{"compound": "ordered Mg2PtIn0.5Al0.5", "space_group": "P-6m2, no. 187", "method": "DFT-PBEsol", "formation energy per atom [eV per atom]": -0.59}
{"compound": "SrPd2Ga", "space_group": "P63/mmc", "system": "(10-10) surface, 7.5 Å film", "method": "DFT-PBEsol", "surface energy σ [J m⁻²]": 1.27}
{"compound": "LaCoGe3 (100) surface", "space_group": "I4mm, no. 107", "system": "slab thickness = 4.3 Å", "method": "r2SCAN+rVV10", "surface energy σ [J m⁻²]": 1.31}
{"compound": "YInBi2 (110) surface", "space_group": "P4/mmm, no. 123", "system": "slab thickness = 5.9 Å", "method": "DFT-r2SCAN", "density of states within about 0.2 eV of the Fermi energy [states/eV per atom]": 0.495}
{"compound": "U2W (100) surface", "space_group": "I4/mmm, no. 139", "system": "slab thickness = 6.8 Å", "method": "DFT-r2SCAN", "calculated electronic band gap [eV]": 0.00}
{"compound": "Nb5Ga4", "space_group": "P63/mcm", "system": "Si substituting for Ga (9-fold site), 1 in 16", "method": "r2SCAN+SOC", "density of states within about 0.4 eV of the Fermi energy [states/eV per atom]": 0.436}
{"compound": "Hf2VC3", "space_group": "P-3m1", "method": "DFT-r2SCAN", "a [Å]": 3.174, "cell parameter along the c axis [Å]": 7.727, "ρ_calc [g cm⁻³]": 10.93, "nearest-neighbor distance averaged over all atoms [Å]": 2.222, "shortest nearest-neighbor distance [Å]": 2.165}
{"compound": "Na2MoO4", "space_group": "Fddd, no. 70", "method": "TASK", "calculated largest spacing between adjacent energy levels near the Fermi level [eV]": 5.345, "calculated electronic gap between occupied and empty levels [eV]": 5.345, "lab value": "Na2MoO4 (Fd-3m): optical gap = 4.57 eV (absorption edge from [F(R)hv]^2 plot, UV-Vis diffuse reflectance)"}
{"compound": "CaTcF6", "space_group": "Fm-3m", "method": "DFT-PBEsol", "cell volume per atom [Å^3/atom]": 18.0}
{"compound": "AlN", "space_group": "P42/mnm, no. 136", "method": "GW (G0W0 from PBEsol)", "calculated largest spacing between adjacent energy levels near the Fermi level [eV]": 5.305, "calculated electronic gap between occupied and empty levels [eV]": 5.305, "lab value": "AlN (P63mc): band gap = 6.1 eV"}
{"compound": "LuAgTe2 (11-20) surface", "space_group": "P-3m1, no. 164", "system": "slab thickness = 10.6 Å", "method": "DFT-HSE06", "calculated lowest direct bandgap [eV]": 1.684}
{"compound": "Y3As2Bi", "space_group": "P-3m1, no. 164", "system": "neutral bismuth monovacancy, simulation box of 24 atoms", "method": "DFT-PBEsol", "density of states within about 0.4 eV of the Fermi energy [states/eV per atom]": 0.353}
{"compound": "MgScPdNi", "space_group": "F-43m", "system": "neutral Sc-on-Mg antisite, 32-atom cell, from the pure elements", "method": "MACE-MPA-0 (machine-learned potential)", "E_f [eV]": -0.45}
{"compound": "AuCu2In", "space_group": "I-4m2, no. 119", "method": "DFT-PBEsol", "density of states within about 0.4 eV of the Fermi energy [states/eV per atom]": 0.290}
{"compound": "Pt3Cu2", "space_group": "P-3m1", "system": "(10-10) surface, 9.4 Å film", "method": "DFT-r2SCAN", "surface energy σ [J m⁻²]": 2.11}
{"compound": "BaSiP2O8", "space_group": "C2/m, no. 12", "method": "TASK", "calculated largest spacing between adjacent energy levels near the Fermi level [eV]": 8.346, "calculated electronic gap between occupied and empty levels [eV]": 8.346}